Computed values

| compound | system | theory | remark | result |
|---|---|---|---|---|
| m-hafnia | complex of lithium in an interstitial position and substitutional nitrogen on the oxygen site, charge -1, spin 1/2, on the O site with 4 Hf at a mean 2.20 Å, about C1 symmetry, nucleus: N with 1 Li at 2.04 Å and 4 Hf at 2.13 to 2.23 Å, part of the defect, 3.95 Å from the atom with the most spin | r²SCAN on HSE06 geometries | this charge is never the stable one | ¹⁴N nuclear quadrupole coupling constant 0.53 MHz; net unpaired spin inside the atomic Voronoi polyhedron 0.003 electrons |
| amorphous ternary oxide containing indium and gallium in a mole ratio of 1 to 5 | In atom (bonded to 5 O at 2.04 to 2.19 Å), defect-free, quenched sample 5 | LAK on r²SCAN geometries | such values missed their lab check, which had only other elements; a learned potential made the glass | C_Q (e²qQ/h) of ¹¹⁵In -169 MHz |